Compound & Space group & System & Theory & Result \\
\hline
Cu$_{10}$PtCo & C2/m, no. 12 & P = 1.5 GPa & GGA-PBEsol & mean density of states in a window of roughly ±0.4 eV centred on E$_F$ 0.578 states/eV per atom; spin polarization near the Fermi level -42.60 %; largest atomic spin magnetic moment 1.330 μB \\
Be$_2$Cd$_3$SeTe$_4$ & I$\bar{4}$m2, no. 119 & - & r2SCAN+rVV10 & cell volume per atom 28 Å3/atom \\
Mg2STe & R3m & - & mBEEF & ΔE$_f$ -1.3 eV per atom \\
SnB$_2$O$_3$Cl$_2$ & P31m, no. 157 & - & RS-DDH+SOC & calculated energy gap 4.0 eV \\